Calculated properties

Q: What does DFT-r2SCAN give for NaGaSe2 (I4/mcm)?
A: The static permittivity is 13.7.

Task: estimate the DFT-r2SCAN result for CaZrP2O8 (C2/m) (on the lattice of SrZrP2O8).
Answer: static permittivity 18.9

Task: estimate the DFT-r2SCAN result for copper(I) tetracyanoborate (CuBC4N4) (P-43m) (-3% strain applied along the [001] axis).
Answer: static permittivity 3.3

Task: estimate the DFT-PBEsol result for RbGaSbH (P3m1) (remark: doubtful).
Answer: static permittivity 13.5

Task: estimate the DFT-r2SCAN result for hexagonal barium bromide.
Answer: static permittivity 11.7

Task: estimate the DFT-PBEsol result for Na3AgO2 (Ibam).
Answer: static permittivity 7.6

Q: What does DFT-PBEsol give for Cs3WO3F3 (R3)?
A: The static permittivity is 9.4.

Task: estimate the r²SCAN+D3(BJ)-ATM result for CdSiN2 (I-42d) (P = 20 GPa).
Answer: static permittivity 9.5

Q: What does DFT-r2SCAN give for Ga2CS (I-42d) (biaxially strained by -1.2% in the (100) plane)?
A: The static permittivity is 12.1.

Task: estimate the DFT-PBEsol result for InGa2Al2P5 (I-4m2) (remark: doubtful).
Answer: static permittivity 12.1

Task: estimate the DFT-PBEsol result for Li2CaPbBr6 (R3).
Answer: static permittivity 11.2

Q: What does DFT-r2SCAN give for Y2HfZrN2O4 (C2)?
A: The static permittivity is 49.4.